[r2SCAN meta-GGA] cubic Ba₂IrN₆ [Fm3̄m]: mean atomic volume = 15.2 A^3/atom
[GW (G0W0@HSE06)] zinc-blende CdSe [F4̄3m]: computed smallest valence-to-conduction band gap at the same k-point = 1.838 eV [measured: band gap = 1.7 eV (zincblende, 300 K)]